MoTiTe$_{4}$ (space group No. 187) / r2SCAN+rVV10 / density of states N(E) averaged over approximately E$_{F}$ ± 0.4 eV: 0.307 states/eV per atom
Pd5InGe (space group P4/mmm), neutral Pd-on-In antisite, 28-atom cell / DFT-HSE06 / density of states N(E) averaged over approximately E$_{F}$ ± 0.4 eV: 0.316 states/eV per atom
HfTiGe$_{4}$ (space group No. 12) / DFT-r2SCAN / density of states N(E) averaged over approximately E$_{F}$ ± 0.4 eV: 0.540 states/eV per atom
Sr3NiIrO6 (space group R-3c), Al substituting for Ni, 1 in 4 / DFT-PBEsol (remark: doubtful: the moment doesn't fit the electron count, so bands are partly filled on this k-mesh) / density of states N(E) averaged over approximately E$_{F}$ ± 0.4 eV: 0.519 states/eV per atom / degree of spin polarisation around E$_{F}$: -1.56 % / total spin magnetic moment of the cell: 3.601 μB / highest spin magnetic moment among all atomic sites: 1.310 μB
Nb3Si5C8 (space group P3m1), Sb substituting for Si (site 5 of 5), 20% Sb / DFT-PBEsol / density of states N(E) averaged over approximately E$_{F}$ ± 0.4 eV: 0.275 states/eV per atom
Zr$_{2}$RuPt$_{3}$Si$_{4}$ (space group No. 115) / DFT-PBEsol / density of states N(E) averaged over approximately E$_{F}$ ± 0.4 eV: 0.341 states/eV per atom
Zr$_{5}$C$_{3}$N$_{2}$ (space group No. 166), neutral vacancy on the nitrogen sublattice (VN), 40-atom supercell / HISS / density of states N(E) averaged over approximately E$_{F}$ ± 0.4 eV: 0.166 states/eV per atom
BaPt$_{3}$ (space group No. 12), lanthanum atom occupying a barium lattice site (LaBa) (20-fold site), 1 of 9 replaced / HSE12s / density of states N(E) averaged over approximately E$_{F}$ ± 0.4 eV: 0.457 states/eV per atom